Calculations on Re$_{3}$N (space group P$\bar{6}$m2, No. 187) with DFT-PBEsol (remark: not checked against measurements) yield a squared Drude plasma frequency (ħω_p)² along a of 32.1 eV² and a ħ²ω_p² (Drude, E ∥ c) of 52.2 eV².
With RPBE, we obtain for Rh$_{3}$Nb (space group P6$_{3}$/mmc, No. 194) (remark: not checked against measurements) a squared Drude plasma frequency (ħω_p)² along a of 25.0 eV² and a ħ²ω_p² (Drude, E ∥ c) of 28.3 eV².
With r²SCAN+SOC, we obtain for YCo2B2 (space group I4/mmm) (remark: not checked against measurements) a squared Drude plasma frequency (ħω_p)² along a of 15.3 eV² and a ħ²ω_p² (Drude, E ∥ c) of 25.8 eV².
With DFT (r2SCAN), we obtain for hexagonal tantalum disilicide (remark: not checked against measurements) a squared Drude plasma frequency (ħω_p)² along a of 11.3 eV² and a ħ²ω_p² (Drude, E ∥ c) of 17.9 eV².
With RPBE, we obtain for NiAs-type SnIr (remark: not checked against measurements) a squared Drude plasma frequency (ħω_p)² along a of 42.8 eV² and a ħ²ω_p² (Drude, E ∥ c) of 24.6 eV².